First-principles data

Within transition-state theory on optB88-vdW//r²SCAN+rVV10 (no better than guessing on published processes), the initial uptake of methoxo(methyl)bis(methylcyclopentadienyl)hafnium after the inhibitor 3-hexyne (100 Pa; a full layer wherever it stays) on bare W(110) as against amorphous SiO2 with 4.1 × 10¹⁴ OH/cm² (precursor supplied at 10 Pa) (remark: r2SCAN+rVV10 missed its lab check on sticking probabilities; first steps on ideal surfaces, not a film's selectivity; one patch of a glass that a learned potential made; the reference surface relaxed to a lower form; the slab has a lower form; this approach missed its lab check on selectivity; uptake on W(110) is rough) is found to have a decadic logarithm of the uptake rate ratio r(W(110))/r(SiO2) at 150 °C of -19.7, a decadic logarithm of the uptake rate ratio r(W(110))/r(SiO2) at 250 °C of -17.5 and a decadic logarithm of the uptake rate ratio r(W(110))/r(SiO2) at 350 °C of -15.9.